Simulation summary

## Al20Cr2Ce [Fd-3m]
DFT (r2SCAN) results
bulk modulus B: 93 GPa

## La6PSe5 [C2/m]
r²SCAN+rVV10 results
bulk modulus B: 75 GPa

## RuCoAsO6 [P-31c]
r²SCAN+U results
bulk modulus B: 157 GPa

## HoRe2 [P63/mmc]
DFT (r2SCAN) results
bulk modulus B: 219 GPa

## Nb2CTeS [P3m1]
r²SCAN+rVV10 results
bulk modulus B: 73 GPa

## AlZn5Ti6 [Cmmm]
DFT (r2SCAN) results
bulk modulus B: 124 GPa

## ScKH2As2O8 [C2/c]
DFT (r2SCAN) results
bulk modulus B: 48 GPa

## CoCr9B6 [I4/m]
DFT (r2SCAN) results
bulk modulus B: 206 GPa

## Mn3Rb2O4 [C2/c]
r²SCAN+U results
bulk modulus B: 52 GPa

## LaPd2Pt3 [P6/mmm]
DFT (r2SCAN) results
bulk modulus B: 175 GPa

## TaIrAu [Imm2]
DFT (r2SCAN) results
bulk modulus B: 247 GPa

## CuAu-ordered copper aluminium diselenide
r²SCAN+rVV10 results
bulk modulus B: 31 GPa
experiment: CuAlSe2 (chalcopyrite, I-42d): bulk modulus 84 GPa